Simulation summary

N<sub>2</sub>H<sub>4</sub> on Mo(110) with 5.3 preadsorbed I atoms per nm², slab area 1.12 × 10⁻¹⁴ cm² per cell by RPBE//rev-vdW-DF2 (remark: the same calculation in rev-vdW-DF2 missed its lab check on clean surfaces) => adsorption energy E<sub>ads</sub> (negative = bound) -0.25 eV, adsorption energy relative to that on the clean surface (positive = destabilized) 0.67 eV
Sb-substituted Si dangling bond with N_2O back-bonds near the Si<sub>2</sub>N<sub>2</sub>O/Si(001) interface, within non-crystalline Si<sub>2</sub>N<sub>2</sub>O, 3.4 Å from interface no. 2 by r²SCAN (remark: one site in one model; not checked against measurements) => passivation reaction energy (negative if exothermic) exchanging atoms with rhombohedral Sb and Si (Fermi level at mid-gap of Si) 2.60 eV
transfer of one hydrogen atom from Si<sub>2</sub>H<sub>6</sub>* to the surface, leaving SiH<sub>3</sub>SiH<sub>2</sub>*, on CoSi(100) (Co/Si-terminated, 3.4 preadsorbed CO/nm²), slab area 1.17 × 10⁻¹⁴ cm² per cell by harmonic transition-state theory on r2SCAN+rVV10//rev-vdW-DF2 (remark: the same calculation in rev-vdW-DF2 missed its lab check on clean surfaces' barriers; it may split as it lands; no saddle was found on the path; the slab's lower magnetic state isn't used) => log₁₀ of the forward rate constant k<sub>f</sub> (s⁻¹) at 200 °C 13.0, log₁₀ of the forward rate constant k<sub>f</sub> (s⁻¹) at 300 °C 13.1, log₁₀ of the forward rate constant k<sub>f</sub> (s⁻¹) at 400 °C 13.1
α-cristobalite SiO<sub>2</sub>(101) with a single-silanol surface concentration of 4.9 × 10¹⁴ cm⁻², reaction O-Ge(OEt)3* + NH3 → O-Ge(NH2)(OEt)2* + EtOH (co-reactant's ligand exchange; following O-H* + Ge(OEt)4 → O-Ge(OEt)3* + EtOH; the grafted Ge is bonded to one O of the surface), simulation box cross-sectional area: 1.63 nm2 by r2SCAN+rVV10 => product bond length r(Ge–N) for the newly formed bond 1.82 Å, product bond length r(H–O) for the newly formed bond 0.99 Å